Computed values

[a mean-field microkinetic model on r2SCAN+rVV10//rev-vdW-DF2 (worse than guessing on published processes)] thermal ALD of Ir on Ir(111) using IrCl3 and CH3CH(CH3)OH, doses: 10 Pa for 2 s then 100 Pa for 10 s, with 5 s purges (remark: this model missed its lab check; no growth of Ir; that may be false, as this functional puts deposition too far uphill): net areal density of Ir atoms added per cycle at 100 °C = 0.00 atoms/nm², net areal density of Ir atoms added per cycle at 200 °C = 0.0083 atoms/nm²